First-principles data

We ran r2SCAN on MnPd$_{5}$Si (P4/mmm, #123) and found that its cell volume per atom is 15.0 Å³ per atom.

When Ba$_{3}$La$_{2}$Ti$_{2}$Nb$_{2}$O$_{15}$ (P-3m1, #164) is calculated with HSE06, the calculated smallest valence-to-conduction band separation at the same k-point is 4.05 eV and the calculated fundamental gap including spin–orbit effects is 4.02 eV.